Relaxed structures from a DFT study of an ordered alloy with Sc on 1 of 6 Ga sites in GaN (P63mc); wurtzite structure, neutral Ga5ScN6 cell of symmetry P31m, in shear on (10-10) along [-12-10]

They can include metastable forms, forms that only their symmetry keeps from distorting, and reference structures, such as a clean host or a free molecule. Many lattices were held, and may come from another functional.

The crystal with its guest (Ga5ScN6), relaxed in r2SCAN with the lattice free:
{"group": "P31m", "cell": {"a": 5.622, "c": 5.209}, "sites": [["Ga", "2b", "1/3", "2/3", 0.9986], ["Ga", "3c", 0, 0.6603, 0.5005], ["N", "1a", 0, 0, 0.3987], ["N", "2b", "1/3", "2/3", 0.3752], ["N", "3c", 0, 0.6468, 0.8744], ["Sc", "1a", 0, 0, 0.9907]]}

The crystal with its guest (5 Ga, 6 N and 1 Sc atoms), relaxed in r2SCAN with its shear strain held at 1.4% and its other strains free:
12
Lattice="-0.0013 5.2093 0 -4.8287 0 2.8116 0.0787 0 5.6231" pbc="T T T"
N -1.604 1.955 0.938
Ga -1.609 5.202 0.937
Ga -0.006 2.608 1.891
N -0.078 4.556 1.929
N -3.186 2.077 3.748
Sc -3.189 5.161 3.748
Ga -1.528 2.607 4.705
N -1.467 4.554 4.744
N -4.77 1.955 6.559
Ga -4.776 5.202 6.56
N -3.153 4.555 7.386
Ga -3.144 2.607 7.462

The crystal with its guest (5 Ga, 6 N and 1 Sc atoms), relaxed in r2SCAN with its shear strain held at 3.5% and its other strains free:
12
Lattice="-0.0029 5.2081 0 -4.765 0.0003 2.814 0.1968 0.0006 5.6279" pbc="T T T"
N -1.573 1.955 0.938
Ga -1.586 5.201 0.939
Ga 0.03 2.607 1.892
N -0.048 4.556 1.93
N -3.095 2.076 3.75
Sc -3.099 5.159 3.75
Ga -1.432 2.607 4.709
N -1.378 4.553 4.753
N -4.619 1.955 6.561
Ga -4.632 5.202 6.565
N -3.011 4.555 7.395
Ga -2.99 2.608 7.469

The crystal with its guest (5 Ga, 6 N and 1 Sc atoms), relaxed in r2SCAN with its shear strain held at 7% and its other strains free:
12
Lattice="-0.0059 5.2038 0 -4.6502 0.001 2.8226 0.3936 0.002 5.6452" pbc="T T T"
N -1.519 1.953 0.937
Ga -1.545 5.197 0.941
Ga 0.09 2.604 1.897
N 0.001 4.556 1.939
N -2.938 2.076 3.755
Sc -2.946 5.154 3.756
Ga -1.268 2.607 4.727
N -1.227 4.55 4.78
N -4.358 1.955 6.573
Ga -4.383 5.199 6.583
N -2.769 4.553 7.424
Ga -2.727 2.607 7.493

The crystal with its guest (5 Ga, 6 N and 1 Sc atoms), relaxed in r2SCAN with its shear strain held at 10.5% and its other strains free:
12
Lattice="-0.0079 5.1966 0 -4.5267 0.0019 2.8358 0.5903 0.0037 5.6716" pbc="T T T"
N -1.461 1.952 0.935
Ga -1.502 5.189 0.943
Ga 0.153 2.6 1.908
N 0.049 4.553 1.956
N -2.773 2.074 3.763
Sc -2.785 5.145 3.765
Ga -1.099 2.604 4.755
N -1.073 4.545 4.817
N -4.089 1.955 6.593
Ga -4.126 5.193 6.61
Ga -2.456 2.606 7.53
N -2.521 4.55 7.47

The crystal with its guest (5 Ga, 6 N and 1 Sc atoms), relaxed in r2SCAN with its shear strain held at 14% and its other strains free:
12
Lattice="-0.0094 5.1856 0 -4.3957 0.0024 2.8511 0.7871 0.0048 5.7021" pbc="T T T"
N -1.401 1.948 0.929
Ga -1.454 5.178 0.946
Ga 0.213 2.594 1.92
N 0.099 4.547 1.979
N -2.604 2.072 3.77
Sc -2.619 5.131 3.774
Ga -0.929 2.6 4.784
N -0.918 4.537 4.862
N -3.811 1.953 6.614
Ga -3.859 5.182 6.643
N -2.266 4.543 7.525
Ga -2.18 2.602 7.573

The crystal with its guest (5 Ga, 6 N and 1 Sc atoms), relaxed in r2SCAN with its shear strain held at 17.5% and its other strains free:
12
Lattice="-0.0101 5.1712 0 -4.2587 0.0028 2.8688 0.9839 0.0056 5.7376" pbc="T T T"
N -1.338 1.944 0.921
Ga -1.402 5.162 0.947
Ga 0.273 2.586 1.934
N 0.148 4.539 2.009
N -2.43 2.067 3.777
Sc -2.447 5.112 3.786
Ga -0.758 2.592 4.818
N -0.76 4.527 4.912
N -3.528 1.949 6.638
Ga -3.583 5.168 6.682
Ga -1.902 2.595 7.623
N -2.004 4.533 7.591

The crystal with its guest (5 Ga, 6 N and 1 Sc atoms), relaxed in r2SCAN with its shear strain held at 21% and its other strains free:
12
Lattice="-0.0082 5.1537 0 -4.1175 0.0023 2.8869 1.1807 0.0046 5.7738" pbc="T T T"
N -1.27 1.938 0.911
Ga -1.35 5.143 0.945
Ga 0.337 2.575 1.953
N 0.196 4.528 2.041
N -2.252 2.06 3.785
Sc -2.27 5.087 3.794
Ga -0.582 2.581 4.855
N -0.602 4.513 4.962
N -3.237 1.943 6.664
Ga -3.305 5.148 6.719
Ga -1.615 2.585 7.676
N -1.738 4.519 7.658

The crystal with its guest (5 Ga, 6 N and 1 Sc atoms), relaxed in r2SCAN with its shear strain held at 24.5% and its other strains free:
12
Lattice="-0.0017 5.1335 0 -3.9728 0.0009 2.9029 1.3775 0.0019 5.8058" pbc="T T T"
N -1.202 1.932 0.9
Ga -1.285 5.121 0.941
Ga 0.398 2.562 1.971
N 0.249 4.513 2.076
N -2.07 2.051 3.788
Sc -2.083 5.057 3.798
Ga -0.408 2.568 4.889
N -0.437 4.496 5.011
N -2.944 1.934 6.682
Ga -3.012 5.123 6.749
Ga -1.329 2.57 7.726
N -1.462 4.502 7.723

The crystal with its guest (5 Ga, 6 N and 1 Sc atoms), relaxed in r2SCAN with its shear strain held at 28% and its other strains free:
12
Lattice="0.0063 5.1088 0 -3.8291 -0.0026 2.9168 1.5742 -0.0052 5.8336" pbc="T T T"
N -1.134 1.925 0.884
Ga -1.218 5.093 0.934
Ga 0.458 2.544 1.989
N 0.301 4.493 2.111
N -1.89 2.04 3.787
Sc -1.893 5.019 3.798
Ga -0.236 2.547 4.92
N -0.272 4.474 5.054
N -2.65 1.919 6.696
Ga -2.716 5.087 6.774
Ga -1.045 2.546 7.771
N -1.183 4.476 7.784

The crystal with its guest (5 Ga, 6 N and 1 Sc atoms), relaxed in r2SCAN with its shear strain held at 31.5% and its other strains free:
12
Lattice="0.0182 5.082 0 -3.6819 -0.0069 2.9276 1.771 -0.0137 5.8552" pbc="T T T"
N -1.062 1.918 0.87
Ga 0.519 2.525 2.01
N 0.355 4.472 2.145
N -1.704 2.025 3.785
Sc -1.696 4.974 3.787
Ga -0.063 2.523 4.952
N -0.104 4.45 5.091
N -2.351 1.904 6.703
Ga -2.412 5.047 6.783
Ga 0.627 5.047 6.775
Ga -0.756 2.517 7.815
N -0.899 4.447 7.836

The crystal with its guest (5 Ga, 6 N and 1 Sc atoms), relaxed in r2SCAN with its shear strain held at 29.75% and its other strains free:
12
Lattice="0.0106 5.0955 0 -3.7547 -0.0057 2.9225 1.6726 -0.0115 5.845" pbc="T T T"
N -1.099 1.921 0.878
Ga 0.488 2.534 2
N 0.327 4.482 2.128
N -1.796 2.031 3.787
Sc -1.796 4.995 3.793
Ga -0.149 2.534 4.937
N -0.189 4.461 5.072
N -2.5 1.909 6.7
Ga -2.566 5.065 6.779
Ga 0.49 5.065 6.773
Ga -0.9 2.529 7.793
N -1.042 4.459 7.811

The crystal with its guest (5 Ga, 6 N and 1 Sc atoms), relaxed in r2SCAN with its shear strain held at 26.28% and its other strains free:
12
Lattice="0.0026 5.1209 0 -3.9004 -0.0013 2.9103 1.4775 -0.0026 5.8206" pbc="T T T"
N -1.166 1.929 0.892
Ga -1.253 5.107 0.939
Ga 0.43 2.553 1.98
N 0.275 4.503 2.094
N -1.978 2.045 3.788
Sc -1.988 5.037 3.799
Ga -0.319 2.557 4.905
N -0.354 4.485 5.033
N -2.794 1.926 6.689
Ga -2.864 5.104 6.764
Ga -1.183 2.557 7.749
N -1.322 4.487 7.755

The crystal with its guest (5 Ga, 6 N and 1 Sc atoms), relaxed in PBEsol with its shear strain held at 1.4% and its other strains free:
12
Lattice="-0.0009 5.2027 0 -4.8228 0.0001 2.8082 0.0786 0.0001 5.6164" pbc="T T T"
N -1.601 1.954 0.936
Ga -1.606 5.196 0.937
Ga -0.005 2.603 1.888
N -0.072 4.552 1.923
N -3.183 2.067 3.744
Sc -3.184 5.157 3.744
Ga -1.529 2.603 4.698
N -1.47 4.551 4.736
N -4.764 1.954 6.551
Ga -4.769 5.196 6.551
N -3.149 4.551 7.383
Ga -3.14 2.603 7.455

The crystal with its guest (5 Ga, 6 N and 1 Sc atoms), relaxed in PBEsol with its shear strain held at 3.5% and its other strains free:
12
Lattice="-0.0036 5.2015 0 -4.7589 0.0004 2.8106 0.1965 0.0008 5.6213" pbc="T T T"
N -1.571 1.953 0.937
Ga -1.584 5.195 0.938
Ga 0.031 2.603 1.889
N -0.044 4.552 1.924
N -3.091 2.067 3.745
Sc -3.096 5.156 3.746
Ga -1.432 2.603 4.703
N -1.382 4.549 4.745
N -4.613 1.954 6.553
Ga -4.626 5.196 6.556
N -3.009 4.551 7.391
Ga -2.987 2.604 7.462

The crystal with its guest (5 Ga, 6 N and 1 Sc atoms), relaxed in PBEsol with its shear strain held at 7% and its other strains free:
12
Lattice="-0.0074 5.1975 0 -4.6447 0.0011 2.8187 0.3931 0.0023 5.6374" pbc="T T T"
N -1.517 1.952 0.936
Ga -1.544 5.191 0.941
Ga 0.091 2.601 1.894
N 0.004 4.552 1.933
N -2.934 2.066 3.75
Sc -2.943 5.151 3.751
Ga -1.269 2.602 4.72
N -1.232 4.546 4.771
N -4.353 1.955 6.564
Ga -4.379 5.193 6.573
N -2.769 4.55 7.42
Ga -2.724 2.604 7.485

The crystal with its guest (5 Ga, 6 N and 1 Sc atoms), relaxed in PBEsol with its shear strain held at 10.5% and its other strains free:
12
Lattice="-0.0109 5.1904 0 -4.5211 0.002 2.831 0.5896 0.004 5.662" pbc="T T T"
N -1.459 1.95 0.933
Ga -1.502 5.184 0.943
Ga 0.151 2.597 1.903
N 0.05 4.549 1.949
N -2.77 2.064 3.756
Sc -2.785 5.142 3.76
Ga -1.102 2.6 4.744
N -1.081 4.541 4.808
N -4.083 1.954 6.581
Ga -4.123 5.187 6.598
Ga -2.455 2.603 7.519
N -2.522 4.547 7.464

The crystal with its guest (5 Ga, 6 N and 1 Sc atoms), relaxed in PBEsol with its shear strain held at 14% and its other strains free:
12
Lattice="-0.013 5.18 0 -4.3887 0.0038 2.847 0.7861 0.0077 5.6939" pbc="T T T"
N -1.398 1.947 0.927
Ga -1.455 5.173 0.945
Ga 0.212 2.592 1.916
N 0.099 4.544 1.973
N -2.599 2.064 3.763
Sc -2.618 5.131 3.771
Ga -0.931 2.598 4.776
N -0.926 4.536 4.854
N -3.805 1.955 6.603
Ga -3.856 5.181 6.632
N -2.267 4.544 7.522
Ga -2.18 2.602 7.563

The crystal with its guest (5 Ga, 6 N and 1 Sc atoms), relaxed in PBEsol with its shear strain held at 17.5% and its other strains free:
12
Lattice="-0.0138 5.1666 0 -4.2517 0.0045 2.8636 0.9827 0.0089 5.7272" pbc="T T T"
N -1.334 1.944 0.919
Ga -1.403 5.159 0.947
Ga 0.273 2.584 1.931
N 0.147 4.536 2.001
N -2.424 2.059 3.77
Sc -2.447 5.114 3.779
Ga -0.76 2.592 4.809
N -0.77 4.527 4.903
N -3.521 1.952 6.626
Ga -3.583 5.168 6.667
Ga -1.9 2.597 7.611
N -2.008 4.535 7.583

The crystal with its guest (5 Ga, 6 N and 1 Sc atoms), relaxed in PBEsol with its shear strain held at 21% and its other strains free:
12
Lattice="-0.0142 5.1501 0 -4.1096 0.0037 2.8807 1.1792 0.0075 5.7614" pbc="T T T"
N -1.268 1.938 0.908
Ga -1.35 5.141 0.945
Ga 0.332 2.574 1.947
N 0.194 4.525 2.033
N -2.246 2.052 3.777
Sc -2.271 5.09 3.787
Ga -0.586 2.581 4.843
N -0.613 4.513 4.952
N -3.23 1.946 6.647
Ga -3.303 5.148 6.701
N -1.743 4.521 7.649
Ga -1.615 2.587 7.663

The crystal with its guest (5 Ga, 6 N and 1 Sc atoms), relaxed in PBEsol with its shear strain held at 28% and its other strains free:
12
Lattice="0.0028 5.1056 0 -3.8177 -0.0011 2.9103 1.5723 -0.0021 5.8206" pbc="T T T"
N -1.125 1.926 0.882
Ga -1.214 5.091 0.932
Ga 0.458 2.544 1.986
N 0.299 4.491 2.105
N -1.879 2.03 3.777
Sc -1.891 5.021 3.787
Ga -0.238 2.547 4.91
N -0.283 4.476 5.045
N -2.637 1.923 6.679
Ga -2.711 5.088 6.753
Ga -1.041 2.548 7.757
N -1.186 4.478 7.773

The crystal with its guest (5 Ga, 6 N and 1 Sc atoms), relaxed in PBEsol with its shear strain held at 31.5% and its other strains free:
12
Lattice="0.0134 5.0773 0 -3.6687 -0.0067 2.9209 1.7688 -0.0133 5.8419" pbc="T T T"
N -1.056 1.918 0.864
Ga -1.137 5.057 0.918
Ga 0.514 2.522 2.007
N 0.351 4.467 2.141
N -1.695 2.014 3.773
Sc -1.691 4.974 3.777
Ga -0.068 2.521 4.941
N -0.114 4.449 5.082
N -2.337 1.904 6.683
Ga -2.402 5.043 6.762
Ga -0.754 2.515 7.801
N -0.9 4.445 7.827

The crystal with its guest (5 Ga, 6 N and 1 Sc atoms), relaxed in PBEsol with its shear strain held at 24.5% and its other strains free:
12
Lattice="-0.0073 5.1295 0 -3.9632 0.0025 2.8974 1.3758 0.005 5.7948" pbc="T T T"
N -1.197 1.933 0.895
Ga -1.285 5.118 0.942
Ga 0.395 2.561 1.966
N 0.246 4.51 2.07
N -2.063 2.044 3.779
Sc -2.084 5.06 3.791
Ga -0.412 2.568 4.878
N -0.449 4.497 5.003
N -2.934 1.937 6.667
Ga -3.009 5.123 6.734
Ga -1.328 2.571 7.713
N -1.466 4.503 7.716

The crystal with its guest (5 Ga, 6 N and 1 Sc atoms), relaxed in RPBE with its shear strain held at 1.4% and its other strains free:
12
Lattice="-0.0004 5.305 0 -4.9096 0 2.8587 0.08 0.0001 5.7174" pbc="T T T"
N -1.63 1.99 0.953
Ga -1.635 5.295 0.953
Ga -0.003 2.656 1.922
N -0.066 4.642 1.954
N -3.24 2.101 3.811
Sc -3.241 5.266 3.811
Ga -1.556 2.657 4.782
N -1.503 4.641 4.817
N -4.85 1.99 6.669
Ga -4.855 5.295 6.67
N -3.205 4.642 7.524
Ga -3.196 2.657 7.59

The crystal with its guest (5 Ga, 6 N and 1 Sc atoms), relaxed in RPBE with its shear strain held at 3.5% and its other strains free:
12
Lattice="-0.0025 5.3039 0 -4.8451 0.0003 2.8611 0.2001 0.0006 5.7221" pbc="T T T"
N -1.6 1.989 0.954
Ga -1.613 5.294 0.954
Ga 0.034 2.656 1.922
N -0.037 4.643 1.955
N -3.148 2.101 3.813
Sc -3.153 5.265 3.813
Ga -1.457 2.657 4.787
N -1.413 4.64 4.826
N -4.697 1.99 6.671
Ga -4.709 5.294 6.675
N -3.061 4.641 7.532
Ga -3.039 2.657 7.597

The crystal with its guest (5 Ga, 6 N and 1 Sc atoms), relaxed in RPBE with its shear strain held at 7% and its other strains free:
12
Lattice="-0.0052 5.3001 0 -4.7298 0.0008 2.8692 0.4001 0.0016 5.7384" pbc="T T T"
N -1.546 1.988 0.953
Ga -1.573 5.29 0.956
Ga 0.097 2.654 1.927
N 0.013 4.642 1.963
N -2.989 2.1 3.817
Sc -2.999 5.26 3.819
Ga -1.289 2.656 4.804
N -1.259 4.636 4.851
N -4.433 1.99 6.683
Ga -4.459 5.292 6.693
Ga -2.77 2.656 7.619
N -2.815 4.64 7.56

The crystal with its guest (5 Ga, 6 N and 1 Sc atoms), relaxed in RPBE with its shear strain held at 10.5% and its other strains free:
12
Lattice="-0.0075 5.2937 0 -4.6058 0.0014 2.8816 0.6002 0.0028 5.7633" pbc="T T T"
N -1.488 1.986 0.95
Ga -1.53 5.284 0.957
Ga 0.16 2.651 1.937
N 0.062 4.639 1.979
N -2.824 2.098 3.824
Sc -2.839 5.252 3.829
Ga -1.117 2.654 4.829
N -1.103 4.631 4.887
N -4.161 1.989 6.701
Ga -4.198 5.287 6.72
N -2.562 4.636 7.604
Ga -2.496 2.655 7.653

The crystal with its guest (5 Ga, 6 N and 1 Sc atoms), relaxed in RPBE with its shear strain held at 14% and its other strains free:
12
Lattice="-0.0088 5.2845 0 -4.4738 0.0027 2.8975 0.8003 0.0054 5.7949" pbc="T T T"
N -1.427 1.983 0.945
Ga -1.483 5.275 0.959
Ga 0.224 2.647 1.948
N 0.113 4.635 2.002
N -2.653 2.096 3.833
Sc -2.672 5.241 3.84
Ga -0.943 2.652 4.859
N -0.945 4.626 4.932
N -3.88 1.988 6.723
Ga -3.928 5.28 6.754
Ga -2.215 2.654 7.697
N -2.303 4.632 7.661

The crystal with its guest (5 Ga, 6 N and 1 Sc atoms), relaxed in RPBE with its shear strain held at 17.5% and its other strains free:
12
Lattice="-0.0088 5.2727 0 -4.3369 0.0028 2.9148 1.0004 0.0057 5.8297" pbc="T T T"
N -1.364 1.979 0.937
Ga -1.433 5.263 0.961
Ga 0.287 2.64 1.962
N 0.163 4.627 2.03
N -2.478 2.091 3.84
Sc -2.5 5.225 3.851
Ga -0.767 2.647 4.892
N -0.786 4.617 4.982
N -3.594 1.984 6.748
Ga -3.653 5.269 6.793
Ga -1.93 2.649 7.746
N -2.039 4.623 7.724

The crystal with its guest (5 Ga, 6 N and 1 Sc atoms), relaxed in RPBE with its shear strain held at 21% and its other strains free:
12
Lattice="-0.0083 5.258 0 -4.1951 0.0022 2.933 1.2004 0.0044 5.866" pbc="T T T"
N -1.298 1.974 0.928
Ga -1.38 5.248 0.96
Ga 0.35 2.631 1.979
N 0.213 4.617 2.062
N -2.299 2.084 3.848
Sc -2.324 5.204 3.861
Ga -0.59 2.638 4.928
N -0.624 4.604 5.033
N -3.302 1.978 6.773
Ga -3.37 5.253 6.832
Ga -1.642 2.641 7.799
N -1.769 4.611 7.791

The crystal with its guest (5 Ga, 6 N and 1 Sc atoms), relaxed in RPBE with its shear strain held at 24.5% and its other strains free:
12
Lattice="-0.0031 5.2398 0 -4.0496 0.0013 2.95 1.4005 0.0027 5.9" pbc="T T T"
N -1.23 1.968 0.916
Ga 0.413 2.621 1.997
N 0.266 4.604 2.096
N -2.118 2.075 3.853
Sc -2.139 5.177 3.868
Ga -0.413 2.627 4.963
N -0.457 4.59 5.082
N -3.006 1.971 6.795
Ga -3.077 5.232 6.867
Ga 0.08 5.231 6.856
Ga -1.351 2.629 7.849
N -1.49 4.595 7.858

The crystal with its guest (5 Ga, 6 N and 1 Sc atoms), relaxed in RPBE with its shear strain held at 31.5% and its other strains free:
12
Lattice="0.0157 5.1962 0 -3.7547 -0.0064 2.976 1.8007 -0.0128 5.9521" pbc="T T T"
N -1.091 1.954 0.886
Ga 0.537 2.591 2.035
N 0.373 4.568 2.167
N -1.748 2.048 3.852
Sc -1.75 5.106 3.862
Ga -0.059 2.589 5.026
N -0.117 4.549 5.165
N -2.405 1.941 6.819
Ga -2.469 5.166 6.907
Ga 0.618 5.166 6.889
Ga -0.767 2.583 7.939
N -0.917 4.544 7.974

The crystal with its guest (5 Ga, 6 N and 1 Sc atoms), relaxed in RPBE with its shear strain held at 28% and its other strains free:
12
Lattice="0.0055 5.2192 0 -3.902 -0.0021 2.9647 1.6006 -0.0041 5.9295" pbc="T T T"
N -1.16 1.961 0.902
Ga 0.476 2.607 2.016
N 0.32 4.587 2.132
N -1.932 2.062 3.855
Sc -1.947 5.144 3.868
Ga -0.234 2.61 4.996
N -0.288 4.57 5.127
N -2.705 1.957 6.81
Ga -2.775 5.201 6.893
Ga 0.346 5.201 6.878
Ga -1.058 2.608 7.897
N -1.205 4.571 7.92
